Calculated properties

Crystal	Space group	Case	Method	Result
cadmium(II) oxide	-	(101) surface slab, ~10 Å thick	r2SCAN meta-GGA	ionization potential (IP) 5.88 eV
triclinic In4GaBAs6	P1	boron-site aluminum, on 1 of 4 sublattice sites	HSE06 hybrid DFT	computed maximum bandgap in the neighbourhood of the Fermi energy 0.473 eV; computed occupied-unoccupied gap 0.473 eV